Calculated properties

DFT-r2SCAN gives the (001) surface of Zr4Ni4GaGe2As [I-42m] (no spin) (remark: may be polar) a surface formation energy of 2.11 J/m².
r2SCAN+rVV10 predicts that the (01$\bar{1}$8) face of Ca$_2$MgTe$_3$ [R$\bar{3}$m, no. 166] has a surface formation energy of 0.54 J/m².
DFT-r2SCAN gives the (21-30) surface of TlAlO3 [P63/mmc] a surface formation energy of 0.88 J/m².
DFT-r2SCAN predicts that the (111) surface of GaZr2TaO8 [P-1] has a surface formation energy of 1.05 J/m².
r2SCAN+rVV10 gives the (201) face of zinc tin arsenide [P$\bar{4}$2c, no. 112] (remark: perhaps lowered by a distortion) a surface formation energy of 0.92 J/m².
DFT-r2SCAN predicts that the (210) face of WMo$_2$Tc [Fm$\bar{3}$m, no. 225] has a surface formation energy of 3.28 J/m².
DFT-r2SCAN gives the (10$\bar{1}$) face of AgGeSbSe$_3$ [P2$_1$/c, no. 14] a surface formation energy of 0.15 J/m².
DFT-r2SCAN gives the (11$\bar{1}$) face of yttrium titanium tantalate [P2$_1$/c, no. 14] a surface formation energy of 1.31 J/m².